Computed values

Within DD-PBE0 on HSE06 geometries, the Ge_La–Y_La complex in A-La2O3 (charge 0, spin 1/2, about Cs symmetry, nucleus: La with 7 O at 2.38 to 2.72 Å, 3.91 Å from the atom with the most spin, mean of 2 alike) (remark: this charge is never the stable one; the isotropic part lacks core polarization) is found to have an A_iso(¹³⁹La) of 8.24 MHz and an anisotropic ¹³⁹La hyperfine coupling constant b (A∥ = a + 2b) of 1.15 MHz.